First-principles data

We ran TASK on V_O near the interface of orthorhombic HfO₂ with its (100) face on amorphous SiO₂ (0.4 Å into orthorhombic HfO₂ from interface 2, site bonded to 2 Hf) (remark: one site in one model; the same calculation in HSE06 missed its lab check) and found that its ε(+2/0) above the valence band of orthorhombic-phase HfO₂ is 4.19 eV and its ε(0/-2) above the valence band of orthorhombic-phase HfO₂ is 4.97 eV.